Q: What does HSE06 give for SrAg4Sb2 (space group R-3m, rhombohedral)?
A: The density of states within about 0.2 eV of the Fermi level is 0.097 states/eV per atom.

Q: What does SOGGA give for GeO2 (space group Pa-3, cubic)?
A: The calculated band gap is 1.23 eV.
When GeO2 (rutile, P42/mnm) is measured, the band gap is 4.68 eV.

Task: estimate the PBEsol+SOC result for Gd3ScO (space group Pm-3m, cubic) (at 1.5 GPa) (remark: not the ground state).
Answer: magnetic moment 4.27 μB per atom

Q: What does BEEF-vdW give for Ti2Nb4NiRu5 (space group I4/mmm, tetragonal)?
A: The volume is 15.4 Å³ per atom.

Q: What does PBEsol give for Sc2Zr2FeRuCo2 (space group I4mm, tetragonal) (-1.2% biaxial strain in the (001) plane) (remark: without LO-TO splitting)?
A: The highest zone-center phonon is 305 cm⁻¹.

Task: estimate the r2SCAN result for Na3TaSSe3 (space group R3m, rhombohedral) (on the lattice of Ag3TaSSe3) (remark: without LO-TO splitting).
Answer: highest zone-center phonon 428 cm⁻¹

Task: estimate the LDA+SOC result for γ′-Ni3Al (+2% uniaxial strain along [001], other dimensions held).
Answer: magnetic moment 0.15 μB per atom
Experiment gives unstrained Ni3Al (Pm-3m) a saturation moment per atom of 0.0563 μB (magnetization measurement).

Q: What does PBEsol give for ordered Ba0.5Sr0.5AgGa (space group P-3m1, trigonal)?
A: The elastic constant C33 is 39.20 GPa, the elastic constant C44 is 12.96 GPa, the Drude plasma energy (mean over directions) is 4.428 eV, the Drude plasma energy (in the basal plane) is 4.941 eV, the resistivity times mean free path, ρλ (mean over directions) is 13.45 10⁻¹⁶ Ω m² and the resistivity times mean free path, ρλ (in the basal plane) is 11.46 10⁻¹⁶ Ω m².